rev-vdW-DF2 run on 4-layer MoS2 slab with the stacking sequence AbA BcB CbC BcB, stacking notation starts at the bottom, capitals mark anions (remark: not checked against measurements) finished: Δz between the facing atomic planes of layers 1 and 2 (bottom layer = 1) = 3.018 Å, Δz between the facing atomic planes of layers 2 and 3 (bottom layer = 1) = 3.040 Å, Δz between the facing atomic planes of layers 3 and 4 (bottom layer = 1) = 3.041 Å
r2SCAN run on Ga-Zn-O in the amorphous phase (Ga:Zn at. ratio 5:1), O atom (of those within 4 Å) whose 1s level changes most at interstitial H (charge -1) (remark: such values missed their lab check; a learned potential made the glass; some sites include a lasting rearrangement of the glass; most sites probably have a lower form) finished: mean absolute nuclear quadrupole coupling constant C_Q of oxygen-17 across 8 sites = 5.06 MHz, smallest magnitude of C_Q = e²qQ/h for ¹⁷O among 8 sites = 2.90 MHz, highest absolute value of C_Q(¹⁷O) across 8 sites = 5.93 MHz, ¹⁷O C_Q magnitude std. dev. (1σ, 8 sites) = 0.97 MHz, absolute value of C_Q(¹⁷O), averaged over the 3 sites with 2 Ga + 1 Zn coordination = 4.54 MHz, size of the quadrupole coupling C_Q of ¹⁷O (mean over the 5 sites where it's bonded to 3 Ga) = 5.37 MHz
r2SCAN run on CuAl2 in I4/mcm, Sn migration by the vacancy mechanism, on Al's site, paired with a vacancy of Al (remark: not checked against measurements; an upper bound; activation energies built on it missed their lab check) finished: migration barrier within the (110) plane = 0.78 eV, Em (3D), upper bound = 1.05 eV, highest transition-state energy among the impurity hops, referenced to the ground-state impurity–vacancy complex = 0.61 eV
ωB97X-D3(BJ) run on gas-phase abstraction WH2Cp2 + OH → WHCp2 + H2O finished: length of the first reactant's tungsten–hydrogen bond undergoing reaction = 1.70 Å, Mayer bond order of the first reactant's reacting tungsten–hydrogen bond = 0.90, W partial charge in the first reactant (Hirshfeld scheme) = 0.17 e